[ωB97X-D3(BJ)] intermediate of the gas-phase ligand exchange Ni(EtCp)2 + AlH3 → NiH(EtCp) + AlH2(EtCp), triplet, with both the old and the new bonds: entropy at 298 K and 1 bar relative to the separated reactants = -148.7 J/(mol K), Ni-Al distance (additional bond between the two reactants) = 2.94 Å, Ni-Al Mayer bond order (additional bond between the two reactants) = 0.21, total Hirshfeld charge on the first reactant's atoms = 0.18 e, net spin population on the first reactant's atoms = 1.92
[ωB97X-D3(BJ)] gas-phase association complex of HfCl4 and Si(OOH)(OSiH3)3 preceding formation of Hf(OOSi(OSiH3)3)Cl3 with loss of HCl, singlet; second reactant: a molecular model of a hydroperoxide; surface modeled: silica: entropy at 298 K and 1 bar relative to the separated reactants = -211.6 J/(mol K), Hf-O distance (shorter additional bond between the two reactants) = 2.32 Å, Hf-O Mayer bond order (shorter additional bond between the two reactants) = 0.33, Hf-O distance (longer additional bond between the two reactants) = 2.34 Å, Hf-O Mayer bond order (longer additional bond between the two reactants) = 0.27, total Hirshfeld charge on the first reactant's atoms = -0.20 e
[ωB97X-D3(BJ)] entrance-channel complex of the gas-phase Ti(CH3)Cl3 + BH3 → TiHCl3 + BH2CH3 exchange reaction, singlet: entropy at 298 K and 1 bar relative to the separated reactants = -152.1 J/(mol K), Ti-B distance (additional bond between the two reactants) = 2.25 Å, Ti-B Mayer bond order (additional bond between the two reactants) = 0.43, Ti-H distance (additional bond between the two reactants) = 2.01 Å, Ti-H Mayer bond order (additional bond between the two reactants) = 0.24, Cl-B distance (additional bond between the two reactants) = 1.91 Å
[ωB97X-D3(BJ)] the reactant complex of the gas-phase ligand exchange MoO2I2 + Al(CH3)3 → MoO2(CH3)I + Al(CH3)2I, singlet: entropy at 298 K and 1 bar relative to the separated reactants = -164.1 J/(mol K), O-Al distance (additional bond between the two reactants) = 2.07 Å, O-Al Mayer bond order (additional bond between the two reactants) = 0.31, total Hirshfeld charge on the first reactant's atoms = 0.25 e
[ωB97X-D3(BJ)] entrance-channel complex of the gas-phase Ti(CH3)Cl3 + AlH3 → TiHCl3 + AlH2(CH3) exchange reaction, singlet: entropy at 298 K and 1 bar relative to the separated reactants = -147.9 J/(mol K), Ti-Al distance (additional bond between the two reactants) = 2.98 Å, Ti-Al Mayer bond order (additional bond between the two reactants) = 0.24, Cl-Al distance (additional bond between the two reactants) = 2.23 Å, Cl-Al Mayer bond order (additional bond between the two reactants) = 0.70, total Hirshfeld charge on the first reactant's atoms = 0.03 e
[ωB97X-D3(BJ)] initial complex formed between MoCl5 and H2O2 in the gas phase before protolytic cleavage to Mo(OOH)Cl4 and HCl, doublet: entropy at 298 K and 1 bar relative to the separated reactants = -162.6 J/(mol K), total Hirshfeld charge on the first reactant's atoms = -0.10 e, net spin population on the first reactant's atoms = 1.00
[ωB97X-D3(BJ)] product complex of the gas-phase protolysis Pt(acac)2 + HCl → Pt(acac)Cl + Hacac, singlet; Hacac: acetylacetone (enol), acac: acetylacetonate: entropy at 298 K and 1 bar relative to the separated reactants = -124.5 J/(mol K), O-H distance (additional bond between the two reactants) = 1.68 Å, O-H Mayer bond order (additional bond between the two reactants) = 0.13, total Hirshfeld charge on the first reactant's atoms = 0.16 e
[ωB97X-D3(BJ)] complex formed between Al(CH3)3 and SiF(OSiH3)3 in the gas phase before they react to yield Al(CH3)2F and Si(CH3)(OSiH3)3, singlet; second reactant: a molecular model of a fluoride; surface modeled: silica: entropy at 298 K and 1 bar relative to the separated reactants = -190.7 J/(mol K), Al-O distance (additional bond between the two reactants) = 2.06 Å, Al-O Mayer bond order (additional bond between the two reactants) = 0.33, total Hirshfeld charge on the first reactant's atoms = -0.22 e